* 33R-SiC (R3m), +1% biaxial strain in the (11-20) plane, other dimensions held: Tersoff (force field) E(ε) − E(0) 3.677 meV atom⁻¹, average of the two in-plane principal stresses (tension taken as positive) 5.885 GPa
* Sr2Sb2O2S3 (C2/m), -2.4% (001) biaxial strain: PBEsol+D3 E(ε) − E(0) 9.635 meV atom⁻¹, average of the two in-plane principal stresses (tension taken as positive) -3.229 GPa
* B31 NiSi, -2% [001] uniaxial strain: PET-OMAD-S (machine-learned potential) E(ε) − E(0) 1.386 meV atom⁻¹, σ (uniaxial, tension positive) -1.890 GPa
* tetradymite (Bi2Te2S) (R-3m), -3% uniaxial strain along [11-20], other dimensions held: rVV10 E(ε) − E(0) 7.388 meV atom⁻¹, σ (uniaxial, tension positive) -2.481 GPa